Calculated properties

crystal & space group & functional & result \\
\hline
Ga2SeS & R3m & DFT-r2SCAN & density 4.32 g/cm³; energy above competing phases 12 meV/atom; cohesive energy 3.51 eV/atom \\
Rh2Ni5O8 & Immm & r2SCAN+U & density 7.00 g/cm³ \\